We ran ωB97X-D3(BJ) on gaseous Sn(OMe)⁺ (singlet, cation of: methoxotin) and found that its Sn partial atomic charge (Hirshfeld) is 1.03 e and its Hirshfeld charge on the methoxy ligand is -0.03 e.
When gaseous SnCl3(NH2)⁺ (doublet, cation of: amidotrichlorotin) is calculated with ωB97X-D3(BJ), the Sn partial atomic charge (Hirshfeld) is 0.70 e, the per-atom Cl Hirshfeld charge is -0.04 e, the net Hirshfeld charge on the amido (NH2) group is 0.42 e, the Hirshfeld spin population ρ_spin(Sn) is 0.03, the Hirshfeld spin population on each Cl atom is 0.00 and the Hirshfeld spin population on the NH2 ligand is 0.95.
We ran ωB97X-D3(BJ) on gaseous Sn(OMe)2 (name: dimethoxotin) and found that its Sn partial atomic charge (Hirshfeld) is 0.53 e, its least positive Hirshfeld partial charge on a methoxide ligand is -0.27 e and its highest Hirshfeld charge on a methoxy ligand is -0.26 e.
When gaseous Sn(SiH3)4⁺ (doublet, cation of: tetrakis(silyl)tin) is calculated with ωB97X-D3(BJ), the Sn partial atomic charge (Hirshfeld) is 0.23 e, the least positive Hirshfeld charge on one silyl ligand is 0.15 e, the most positive Hirshfeld charge on one silyl ligand is 0.23 e, the Hirshfeld spin population ρ_spin(Sn) is 0.39, the lowest Hirshfeld spin population on one silyl ligand is 0.02 and the highest Hirshfeld spin population on one silyl ligand is 0.28.
When gaseous SnCl2Br⁻ (singlet, anion of: bromodichlorotin) is calculated with ωB97X-D3(BJ), the Sn partial atomic charge (Hirshfeld) is 0.15 e, the per-atom Cl Hirshfeld charge is -0.38 e and the Br partial atomic charge (Hirshfeld) is -0.39 e.
When gaseous Sn(NEtMe)2⁺ (doublet, cation of: bis(ethylmethylamido)tin) is calculated with ωB97X-D3(BJ), the Sn partial atomic charge (Hirshfeld) is 0.54 e, the least positive Hirshfeld charge on one ethylmethylamido ligand is 0.02 e, the most positive Hirshfeld charge on one ethylmethylamido ligand is 0.44 e, the Hirshfeld spin population ρ_spin(Sn) is 0.02, the lowest Hirshfeld spin population on one ethylmethylamido ligand is 0.03 and the highest Hirshfeld spin population on one ethylmethylamido ligand is 0.95.
When gaseous SnO(OH)2⁻ (doublet, anion of: dihydroxooxotin) is calculated with ωB97X-D3(BJ), the Sn partial atomic charge (Hirshfeld) is 0.28 e, the Hirshfeld charge of the lone O atom attached to the central Sn atom is -0.58 e, the algebraically smallest sum of Hirshfeld atomic charges over one hydroxo ligand is -0.35 e, the max. Hirshfeld charge per OH ligand is -0.34 e, the Hirshfeld spin population ρ_spin(Sn) is 0.43 and the Hirshfeld atomic spin population of the lone oxygen atom on the central tin is 0.44.
When gaseous SnCl2(thf)⁺ (doublet, cation of: dichloro(tetrahydrofuran)tin) is calculated with ωB97X-D3(BJ), the Sn partial atomic charge (Hirshfeld) is 0.68 e, the per-atom Cl Hirshfeld charge is -0.07 e, the Hirshfeld charge on the tetrahydrofuran ligand is 0.45 e, the Hirshfeld spin population ρ_spin(Sn) is 0.58, the Hirshfeld spin population on each Cl atom is 0.18 and the Hirshfeld spin population on the tetrahydrofuran ligand is 0.06.
We ran ωB97X-D3(BJ) on gaseous SnH2Me (name: dihydrido(methyl)tin) and found that its Sn partial atomic charge (Hirshfeld) is 0.30 e, its Hirshfeld charge per terminal H on the central Sn atom is -0.09 e, its Hirshfeld partial charge on the methyl (Me) ligand is -0.11 e, its Hirshfeld spin population ρ_spin(Sn) is 0.79, its Hirshfeld spin density on each terminal H of the central Sn atom is 0.06 and its Hirshfeld spin population of the methyl group is 0.09.
We ran ωB97X-D3(BJ) on gaseous SnH2Me⁺ (singlet, cation of: dihydrido(methyl)tin) and found that its Sn partial atomic charge (Hirshfeld) is 0.92 e, its Hirshfeld charge per terminal H on the central Sn atom is -0.01 e and its Hirshfeld partial charge on the methyl (Me) ligand is 0.09 e.
When gaseous SnF4⁻ (doublet, anion of: tin tetrafluoride) is calculated with ωB97X-D3(BJ), the Sn partial atomic charge (Hirshfeld) is 0.48 e, the minimum Hirshfeld charge on a single F atom is -0.38 e, the highest q_Hirshfeld among the F atoms is -0.35 e, the Hirshfeld spin population ρ_spin(Sn) is 0.61, the minimum Hirshfeld atomic spin population ρ_s(F) is 0.04 and the maximum Hirshfeld spin population on a single F atom is 0.15.
We ran ωB97X-D3(BJ) on gaseous SnMeCl2⁻ (singlet, anion of: dichloro(methyl)tin) and found that its Sn partial atomic charge (Hirshfeld) is 0.09 e, its Hirshfeld partial charge on the methyl (Me) ligand is -0.28 e and its per-atom Cl Hirshfeld charge is -0.41 e.
When gaseous SnH2I2⁻ (doublet, anion of: dihydridodiiodotin) is calculated with ωB97X-D3(BJ), the Sn partial atomic charge (Hirshfeld) is 0.09 e, the per-atom H Hirshfeld charge is -0.12 e, the per-atom I Hirshfeld charge is -0.42 e, the Hirshfeld spin population ρ_spin(Sn) is 0.49, the Hirshfeld spin population on each H atom is 0.04 and the Hirshfeld spin population on each I atom is 0.21.
When gaseous SnBrI3⁺ (doublet, cation of: bromotriiodotin) is calculated with ωB97X-D3(BJ), the Sn partial atomic charge (Hirshfeld) is 0.41 e, the Br partial atomic charge (Hirshfeld) is 0.00 e, the minimum Hirshfeld charge on a single I atom is 0.12 e, the highest q_Hirshfeld among the I atoms is 0.23 e, the Hirshfeld spin population ρ_spin(Sn) is 0.01 and the Hirshfeld spin population ρ_spin(Br) is 0.00.
We ran ωB97X-D3(BJ) on gaseous SnF4(NCMe)⁺ (doublet, rearranged, cation of: (acetonitrile)tetrafluorotin) and found that its Sn partial atomic charge (Hirshfeld) is 1.09 e, its minimum Hirshfeld charge on a single F atom is -0.20 e, its highest q_Hirshfeld among the F atoms is 0.05 e, its Hirshfeld spin population ρ_spin(Sn) is 0.04, its minimum Hirshfeld atomic spin population ρ_s(F) is 0.00 and its maximum Hirshfeld spin population on a single F atom is 0.04.
We ran ωB97X-D3(BJ) on gaseous SnMe3(dmae) (name: (2-dimethylaminoethoxo)trimethyltin) and found that its Sn partial atomic charge (Hirshfeld) is 0.57 e, its q_Hirshfeld per Me ligand is -0.12 e and its Hirshfeld charge on the 2-dimethylaminoethoxo ligand is -0.20 e.
We ran ωB97X-D3(BJ) on gaseous SnH2Me2 (name: dihydridodimethyltin) and found that its Sn partial atomic charge (Hirshfeld) is 0.44 e, its Hirshfeld charge per terminal H on the central Sn atom is -0.10 e and its q_Hirshfeld per Me ligand is -0.12 e.
When gaseous SnHEt3⁻ (doublet, anion of: triethylhydridotin) is calculated with ωB97X-D3(BJ) (remark: the ion is at best metastable), the Sn partial atomic charge (Hirshfeld) is 0.12 e, the Hirshfeld charge of the lone H atom attached to the central Sn atom is -0.18 e, the least positive Hirshfeld charge on one ethyl ligand is -0.34 e, the most positive Hirshfeld charge on one ethyl ligand is -0.30 e, the Hirshfeld spin population ρ_spin(Sn) is 0.50 and the Hirshfeld atomic spin population of the lone hydrogen atom on the central tin is 0.19.
When gaseous SnEtCl2⁺ (singlet, cation of: dichloro(ethyl)tin) is calculated with ωB97X-D3(BJ), the Sn partial atomic charge (Hirshfeld) is 0.83 e, the Hirshfeld charge of the ethyl ligand is 0.22 e and the per-atom Cl Hirshfeld charge is -0.03 e.
When gaseous SnH(vinyl) (name: hydrido(vinyl)tin) is calculated with ωB97X-D3(BJ), the Sn partial atomic charge (Hirshfeld) is 0.31 e, the Hirshfeld charge of the lone H atom attached to the central Sn atom is -0.14 e and the q_Hirshfeld(vinyl) is -0.17 e.